## Cu$_2$Co (I4/mmm, tetragonal), (110) in-plane biaxial strain of +2%
MACE-MPA-0 (machine-learned potential) results
energy relative to the unstrained structure: 2.994 meV per atom
avg. in-plane stress (+ = tension): 1.862 GPa